DFT results

| compound | method | remark | result |
|---|---|---|---|
| melt-quenched amorphous Al23.3Sr8.8Hf8O59.8 | r2SCAN+rVV10 | a learned potential made the glass | mass per unit volume 4.808 g/cc; Young's modulus E 107 GPa; average coordination number of the cations 5.23; average bond distance 2.104 Å; energy of formation -3.36 eV per atom |
| amorphous SiO1.263N0.491 | r2SCAN+rVV10 | a learned potential made the glass | mass per unit volume 2.543 g/cc; Young's modulus E 118 GPa; average coordination number of the cations 3.98; average bond distance 1.664 Å; energy of formation -2.32 eV per atom |
| melt-quenched amorphous Ta16Si9.8Hf4.9O69.3 | r2SCAN+rVV10 | a learned potential made the glass | mass per unit volume 6.039 g/cc; Young's modulus E 77.7 GPa; average coordination number of the cations 5.10; average bond distance 1.883 Å; energy of formation -3.09 eV per atom |
| melt-quenched amorphous Ta25.6Y4.2O70.2 | r2SCAN+rVV10 | a learned potential made the glass | mass per unit volume 7.421 g/cc; Young's modulus E 97.5 GPa; average coordination number of the cations 5.84; average bond distance 2.022 Å; energy of formation -3.13 eV per atom |
| amorphous cobalt-tantalum-phosphorus (71 at.% Co, 18 at.% Ta and 11 at.% P) | DFT (r2SCAN) | a learned potential made the glass | mass per unit volume 10.74 g/cc; mean coordination number (MCN) 12.3; average bond distance 2.573 Å; energy of formation -0.0836 eV per atom |
| amorphous Ge38P11Te39Se12 | r2SCAN+rVV10 | a learned potential made the glass | mass per unit volume 5.076 g/cc; Young's modulus E 27.6 GPa; mean coordination number (MCN) 2.89; average bond distance 2.570 Å; energy of formation 0.0312 eV per atom |
| amorphous Fe70B24Ta6 | DFT (r2SCAN) | a learned potential made the glass | mass per unit volume 8.199 g/cc; mean coordination number (MCN) 12.0; average bond distance 2.469 Å; energy of formation 0.00859 eV per atom |
| melt-quenched amorphous silicon-arsenic-tellurium (27 at.% Si, 20 at.% As and 53 at.% Te) | r2SCAN+rVV10 | a learned potential made the glass | mass per unit volume 4.527 g/cc; Young's modulus E 19.1 GPa; mean coordination number (MCN) 2.74; average bond distance 2.532 Å; energy of formation 0.0430 eV per atom |
| amorphous Hf0.8Y0.12Sr0.08O1.697N0.108 | r2SCAN+rVV10 | a learned potential made the glass | mass per unit volume 8.437 g/cc; Young's modulus E 123 GPa; average coordination number of the cations 6.26; average bond distance 2.174 Å; energy of formation -3.59 eV per atom |
| melt-quenched amorphous In13.1Sn13.1Al11.2O62.6 | r2SCAN+rVV10 | a learned potential made the glass | mass per unit volume 5.917 g/cc; Young's modulus E 127 GPa; average coordination number of the cations 5.45; average bond distance 2.037 Å; energy of formation -2.17 eV per atom |
| melt-quenched amorphous germanium-tellurium-selenium-sulfur (27 at.% Ge, 37 at.% Te, 26 at.% Se and 10 at.% S) | r2SCAN+rVV10 | a learned potential made the glass | mass per unit volume 4.687 g/cc; Young's modulus E 18.5 GPa; mean coordination number (MCN) 2.57; average bond distance 2.496 Å; energy of formation -0.0841 eV per atom |
| melt-quenched amorphous Sn13.1In11.6Zr10.6O64.7 | r2SCAN+rVV10 | a learned potential made the glass | mass per unit volume 6.367 g/cc; Young's modulus E 123 GPa; average coordination number of the cations 5.98; average bond distance 2.116 Å; energy of formation -2.36 eV per atom |
| melt-quenched amorphous Ti17.6Nb11.3Ge2.5O68.6 | r2SCAN+rVV10 | a learned potential made the glass | mass per unit volume 4.242 g/cc; Young's modulus E 105 GPa; average coordination number of the cations 5.60; average bond distance 1.946 Å; energy of formation -3.00 eV per atom |
| melt-quenched amorphous arsenic-tellurium-selenium (12 at.% As, 30 at.% Te and 58 at.% Se) | r2SCAN+rVV10 | a learned potential made the glass | mass per unit volume 4.809 g/cc; Young's modulus E 16.0 GPa; mean coordination number (MCN) 2.19; average bond distance 2.520 Å; energy of formation 0.0654 eV per atom |
| amorphous Al55Hf26Sr19 oxynitride with 47% N | r2SCAN+rVV10 | a learned potential made the glass | mass per unit volume 5.378 g/cc; Young's modulus E 132 GPa; average coordination number of the cations 4.90; average bond distance 2.122 Å; energy of formation -2.41 eV per atom |
| amorphous Fe63B20Ga17 | DFT (r2SCAN) | a learned potential made the glass | mass per unit volume 7.367 g/cc; mean coordination number (MCN) 11.9; average bond distance 2.492 Å; energy of formation -0.00801 eV per atom |